Simulation summary

Fe₅Co₂ [R3̄m]; vdW-DF2; electronic DOS in a window of about ±0.2 eV centered on the Fermi energy 0.768 states/eV per atom; DOS spin polarization near E_F -3.26 %; max. atomic spin moment m_s 2.565 μB
WFe2Ni [I-4m2]; GGA-PBEsol; electronic DOS in a window of about ±0.2 eV centered on the Fermi energy 0.810 states/eV per atom; avg. Fermi velocity v_F 3.101 10⁵ m/s; DOS spin polarization near E_F -12.37 %; G_VRH 119.1 GPa; aggregate Young's modulus Y (VRH) 310.4 GPa; elastic tensor component C11 341.7 GPa
LaPdCuSn₂ [P2₁/m]; GGA-PBEsol; electronic DOS in a window of about ±0.2 eV centered on the Fermi energy 0.466 states/eV per atom; G_VRH 29.45 GPa; aggregate Young's modulus Y (VRH) 80.07 GPa; ν_H 0.360; longitudinal sound velocity v_l (polycrystalline) 3.991 km s⁻¹; speed of sound (shear waves, polycrystal) 1.869 km s⁻¹
Mg₄LaIr₂(001) [P4₂/mnm], 10.0-Å-thick slab; GGA-PBEsol; electronic DOS in a window of about ±0.2 eV centered on the Fermi energy 0.466 states/eV per atom